DFT results

[r²SCAN] Sn₆Ru₄Ca [I4̄2m]: energy of formation = -0.27 eV per atom
[r²SCAN] AlPd₂La [P6₃/mmc]: energy of formation = -0.90 eV per atom
[r²SCAN] AlPt₃Ti [C2/c]: energy of formation = -1.00 eV per atom
[r²SCAN] Na2Zn2Si2O7 [Ama2]: energy of formation = -2.42 eV per atom
[r²SCAN] KAsF₆ [R3̄m]: energy of formation = -2.64 eV per atom
[r2SCAN+U+rVV10] FeK₂Br₄ [P1̄]: energy of formation = -1.48 eV per atom
[r²SCAN] LaZr3N4 [P63/mmc]: energy of formation = -1.83 eV per atom
[r²SCAN] Pd₂ZrMg₂ [Cmmm]: energy of formation = -0.50 eV per atom
[r²SCAN] AlMg₅Y₆ [Cmmm]: energy of formation = -0.18 eV per atom
[r²SCAN] AgPd₃ [Pm3̄m]: energy of formation = -0.03 eV per atom
[r²SCAN] Ag4Cu2F9 [C2/c]: energy of formation = -1.43 eV per atom
[r²SCAN] IrRhSr [Imma]: energy of formation = -0.31 eV per atom
[r2SCAN+rVV10] Sn₂Se₃ [Pnma]: energy of formation = -0.45 eV per atom
[r2SCAN+rVV10] Ba6BiSb2P [P21/c]: energy of formation = -1.20 eV per atom
[r2SCAN+rVV10] C₅H₅NICl [P1̄]: energy of formation = -0.11 eV per atom
[r²SCAN] VCr₃AlS₈ [R3m]: energy of formation = -1.09 eV per atom